DFT results

compound; space group; method; remark; result
ZrCo7; P-6m2; DFT (r2SCAN); -; "density of states within about 0.2 eV of the Fermi level 0.978 states/eV per atom; spin polarisation near the Fermi level -71.71 %; elastic constant C11 123.0 GPa; elastic constant C12 290.6 GPa; elastic constant C13 137.6 GPa; elastic constant C33 256.3 GPa"
orthorhombic BeHgGe2N4; C222; DFT-LDA; doubtful: it includes the strain energy of another functional's geometry; formation energy 0.52 eV/atom